First-principles data

Cs2CeBr6 (P-31m) by the Bethe-Salpeter equation (on r2SCAN's bands) -> S_1 exciton binding energy (BSE) 2.058 eV, E(S_1) − E(T_1) 2.0 meV
Li2HfN2 (P-3m1) by DD-r2SCANH with spin-orbit coupling -> theoretical energy gap 3.25 eV